Q: What does SevenNet-0 (machine-learned potential) give for NaAgFeBr₄ (P2/m, monoclinic)?
A: The maximum zone-centre vibrational frequency of the computational cell is 179.0 1/cm and the mixing energy relative to Ag₂FeBr₄ and Na₂FeBr₄ in the Cmmm structure is 2.896 meV atom⁻¹.

Task: estimate the vdW-DF2 result for B1 YAs.
Answer: maximum zone-centre vibrational frequency of the computational cell 178.5 1/cm

Q: What does HSE06 hybrid DFT give for Li₂PbGeSe₃S (Cm, monoclinic)?
A: The maximum zone-centre vibrational frequency of the computational cell is 377.9 1/cm and the mixing energy relative to Li₂PbGeSe₄ and Li₂PbGeS₄ in the I4̄2m structure is -0.484 meV atom⁻¹.

Q: What does rVV10 give for NiGa₂S₄ (C2/m, monoclinic) (-3% axial strain in the [010] direction)?
A: The maximum zone-centre vibrational frequency of the computational cell is 410.6 1/cm, the highest spin moment of any atom is 1.190 Bohr magnetons, the total energy per atom referenced to zero strain is 6.274 meV atom⁻¹ and the uniaxial stress σ (positive in tension) is -3.399 GPa.

Q: What does r2SCAN meta-GGA give for Ba₃MgO₄ (R3̄c, rhombohedral)?
A: The maximum zone-centre vibrational frequency of the computational cell is 644.5 1/cm.

Task: estimate the GGA-PBEsol result for RbKNa2S2 (P4mm).
Answer: maximum zone-centre vibrational frequency of the computational cell 235.3 1/cm and mixing energy relative to KNaS and RbNaS in the P4/nmm structure 3.256 meV atom⁻¹

Task: estimate the HSE06 hybrid DFT result for Li₂PbGeSe₂S₂ (Fmm2, orthorhombic).
Answer: maximum zone-centre vibrational frequency of the computational cell 393.8 1/cm and mixing energy relative to Li₂PbGeSe₄ and Li₂PbGeS₄ in the I4̄2m structure 6.051 meV atom⁻¹

Q: What does GGA-PBEsol give for InBi₃Ta₄O₁₆ (P1, triclinic)?
A: The maximum zone-centre vibrational frequency of the computational cell is 879.4 1/cm.